We ran r²SCAN on germanium monoxide (space group P212121) and found that its V/N is 15.4 Å³ per atom. We ran r²SCAN on Co7InN2 (space group Fm-3m) and found that its density ρ is 8.63 g cm⁻³, its decomposition energy (negative if stable) is 84 meV atom⁻¹, its E_coh is 4.44 eV atom⁻¹ and its Fermi-level density of states is 0.63 per eV per atom. We ran r²SCAN on a PrPdSb(10-13) slab (space group P63/mmc) and found that its work function φ is 3.00 eV. When the (001) surface of BaRh5As3 (space group Cmcm) is calculated with RPBE, the DFT-RPBE adsorption energy E_ads of H is -0.64 eV, the DFT-RPBE adsorption energy E_ads of O is 0.32 eV and the difference in energy of adsorption (H minus O) at the GGA-RPBE level is -0.96 eV.